formula & system & functional & remark & result \\
\hline
non-crystalline InGaZnO4 formed by cooling at 270 kelvin per picosecond & O atom (bonded to 2 Ga and 1 Zn; 3.57 Å from the defect) at an O vacancy (charge 0; the missing O was bonded to 1 Ga and 2 Zn; nearest metals Ga at 1.5 Å, Zn at 1.7 Å, Zn at 1.9 Å, Ga at 2.7 Å and Ga at 2.7 Å) & LAK on r2SCAN geometries & such values missed their lab check; a learned potential made the glass; includes a lasting rearrangement of the glass & C_Q(¹⁷O) 5.43 MHz \\
methylated amorphous SiO2 as a model for SiOCH, with 2.8 Si–CH3 nm⁻² and 1.4 OH nm⁻² & reaction OH* + Si(nBu)(OH)3 → C4H11O3Si* + H2O (Si(nBu)(OH)3 = butyltrihydroxysilane), 1.45 nm² cell & rev-vdW-DF2//r2SCAN+rVV10 & not checked against measurements; one patch of a glass that a learned potential made; the slab may have a lower form & reaction energy from the separated reactants to the adsorbed products -0.85 eV; overall reaction energy, separated reactants to separated products -0.58 eV; desorption energy E_des of the gas-phase product 0.28 eV \\
clean Ru(0001) & C atom (in C13H17HfO; bonded to 3 H and C; C-C 1.47 Å) of reacted Hf(MeCp)2Me(OMe) (split into C13H17HfO (on Ru) and CH3 (on Ru)), coverage 0.63 per nm² & RPBE ΔSCF on r2SCAN+rVV10 geometries & not checked against measurements; other products may be lower & core-level C 1s binding-energy shift (relative to C bonded to 3 H and C in gaseous Hf(MeCp)2Me(OMe), after adding the adsorbate-free surface's work function) -0.81 eV \\